## (2×2)-O_fcc/Ir(111) at θ_O = 0.25, surface Ir atom (bonded to 9 Ir, and to 2 C of the adsorbate; 1.1 Å below the adsorbate-free surface's top heavy atom; one of 2 alike) beside the adsorbed product of the step RuCp2 → Ru(C5H5)* + C5H5*, θ = 0.98 nm⁻²
r²SCAN+rVV10 results
remark: the product may have lower forms
d_min(Ir–Ir): 2.68 Å
max. Ir-Ir bond distance: 2.81 Å
shortest surface–adsorbate Ir–C distance: 2.19 Å
max. Ir-C bond length (substrate-adsorbate): 2.22 Å